First-principles data

r2SCAN with spin–orbit coupling run on MgGa2TiO6 in R3 finished: Eg (r2SCAN+SOC) = 3.78 eV
r2SCAN with spin–orbit coupling run on Cs2Li2SnCl6 in C2/m finished: Eg (r2SCAN+SOC) = 3.61 eV